Calculated properties

| Compound | Space group | Functional | Nearest neighbours (Cd–Br) [Å] | Nearest neighbours (La–Br) [Å] | Nearest neighbours (Tl–Br) [Å] |
|---|---|---|---|---|---|
| CdLaTlBr6 | P-31c, no. 163 | r²SCAN+rVV10 | 2.78 | 2.95 | 3.26 |